{"compound": "SiH3Cl* → SiH2Cl* + H* on Si-terminated C54-TiSi2(111) with preadsorbed CH3 at 10.3 nm⁻²", "system": "1.36 nm² cell", "method": "rev-vdW-DF2", "remark": "the layer has a lower arrangement that the search missed; the surface itself rearranges; counts from the reactant's rearranged layer; the top may be too high, as its layer is in a higher form than the reactant's; may include a further rebuilding of the surface; the barrier may be too low, as DFT didn't follow the whole path", "Si-H separation at the saddle point for the dissociating bond [Å]": 2.15, "abs(ν_imag) at the TS, rigid slab [cm-1]": 26, "total net Bader charge of the adsorbed species in the TS geometry [e]": -0.84, "ΔZPE‡ (forward) [eV]": -0.02}
{"compound": "ScSi(010) surface reaction cyclo[C(CH3)(SiH2)CHCHCHCH](ad) → cyclo[C(CH3)(SiH)CHCHCHCH](ad) + H(ad) (Sc/Si-terminated, axis convention c < a < b)", "method": "rev-vdW-DF2", "Si-H separation at the saddle point for the dissociating bond [Å]": 2.46, "abs(ν_imag) at the TS, rigid slab [cm-1]": 376, "total net Bader charge of the adsorbed species in the TS geometry [e]": -1.24, "ΔZPE‡ (forward) [eV]": -0.12}
{"compound": "SiH3Cl* dissociation to SiH2Cl* + H* on the (111) face of Si-terminated CoSi2 carrying 3.4 acetylacetonate per nm²", "system": "1.49 nm² cell, acac: acetylacetonate", "method": "rev-vdW-DF2", "remark": "the layer has a lower arrangement that the search missed; a lower path, on which other bonds change too, may exist; a lower path may have been missed; DFT didn't follow the whole path", "Si-H separation at the saddle point for the dissociating bond [Å]": 1.66, "abs(ν_imag) at the TS, rigid slab [cm-1]": 332, "total net Bader charge of the adsorbed species in the TS geometry [e]": -0.30, "ΔZPE‡ (forward) [eV]": -0.08}
{"compound": "Si2H6* dissociating into SiH3SiH2* and H* on Ni/Si-terminated NiSi (111) precovered with 1.9 1-dimethylamino-2-propoxide per square nanometre", "system": "1.54 nm² cell, dmap: 1-dimethylamino-2-propoxide", "method": "rev-vdW-DF2", "remark": "the layer has a lower arrangement that the search missed; the surface itself rearranges", "Si-H separation at the saddle point for the dissociating bond [Å]": 1.97, "abs(ν_imag) at the TS, rigid slab [cm-1]": 359, "total net Bader charge of the adsorbed species in the TS geometry [e]": -0.09, "ΔZPE‡ (forward) [eV]": -0.03}